DFT results

formula & space group & system & functional & remark & result \\
\hline
BaLa₄ & I4/mmm & - & HSEsol & - & average DOS within approximately ±0.2 eV of the Fermi level 1.221 states/eV per atom \\
red lead & Pbam & Fe substituting for Pb (site 2 of 2), sublattice concentration 1/12 & PBEsol & doubtful: it relaxed to a cell whose proportions differ from the given one's by over 8% & total spin moment m_s of the cell 4.116 μ_B; maximum atom-resolved spin moment 3.212 μ_B \\